Sr3B2S6 [C2/c], strontium self-interstitial
functional: r2SCAN with HSE06 band edges
remark: further charges may be stable
full width at half maximum of the emission band at 300 K for hole capture at charge +1: 0.45 eV

Sr2YGaS5 [Cmc21], (100) surface, ending in Sr2YGaS5 over Sr2YGaS5
functional: r²SCAN
specific surface energy: 0.97 J m-2

W7Mo [Im-3m], (100) surface, outermost layer W3Mo, subsurface 4 W
functional: r²SCAN
E_vac − EF: 4.02 eV

PbSbSe2F [P4/nmm]
functional: r2SCAN+rVV10
E_exf per unit area: 31.6 meV/Å²
E_exf: 53 meV/atom
monolayer IP: 4.91 eV
1L electron affinity: 4.61 eV

2H-tungsten(IV) sulfide [P63/mmc], tungsten-site rhenium complexed with a missing tungsten atom
functional: r²SCAN
remark: the donor level of Re_W is probably too deep
binding energy of the complex for (Re_W–v_W)^{0} formed from Re_W^{1+} + v_W^{1-} (energy released on pairing): 0.51 eV
binding energy of the complex for (Re_W–v_W)^{1-} formed from Re_W^{1+} + v_W^{2-} (energy released on pairing): 1.14 eV
binding energy of the complex for (Re_W–v_W)^{2-} formed from Re_W^{0} + v_W^{2-} (energy released on pairing): 1.29 eV

Ag2Al2TeS3 [C2], missing tellurium atom, growth conditions most conducive to defect formation
functional: r2SCAN with HSE06 band edges
defect formation enthalpy with the Fermi energy at midgap: 2.22 eV

Sc7V9O24 [P1], (10-1) surface, outermost layer Sc, subsurface Sc2O5, from the bulk band edges
functional: HSE06
CBM depth below vacuum: 1.84 eV

KCuZrSe3 [Cmcm], missing copper atom
functional: r2SCAN with HSE06 band edges
(0/1-) acceptor level above the valence band: 0.00 eV
(0/1-) acceptor level below the conduction band: 1.01 eV

3C-carborundum, missing silicon atom
functional: HSE06
remark: v_Si can rearrange into a lower defect
M_tot (q = -1): 3 Bohr magnetons

Bi6HfO8(PO4)2 [C2], N on O's site, site 2b at 0 0.76 0.5, in the growth that favours it most
functional: r2SCAN with HSE06 band edges
remark: further charges may be stable
defect formation enthalpy with the Fermi energy at midgap: 2.71 eV

Mg2TeS [P3m1], interstitial S
functional: r2SCAN+rVV10 with HSE06 band edges
remark: further charges may be stable
ZPL for capture of a valence-band hole (initial charge state -1): 1.31 eV
E_rel (h⁺ capture at q = -1): 1.22 eV
average phonon energy for hole capture in charge state -1: 14 meV
lower bound on the Huang–Rhys factor S for hole capture in charge state -1: 86.1
classical barrier ΔEb for non-radiative hole capture in the -1 charge state: 0.00 eV

Rh3Te2 [Cmcm], (110) surface, outermost layer a half-occupied layer of Te, subsurface Te
functional: r²SCAN
outward shift δz of outer Te atoms with respect to mid-slab: -0.17 Å